When cubic Pb₈C₆SnGe [F-43m] is calculated with DFT (r2SCAN) (remark: doubtful: it includes the strain energy of another functional's geometry), the E_mix (ref. Pb₄C₃Ge and Pb₄C₃Sn, both P-43m) is 4.779 meV/atom.